Computed values

compound; symmetry; system; functional; third-order force as a percentage of the second-order force for classical thermal displacements; Γ_4ph as a percentage of Γ_total for heat-carrying phonons; tunnelling contribution as a percentage of thermal conductivity
BaGeTeO6; P312; 300 K; DFT (r2SCAN); 13; 6; 2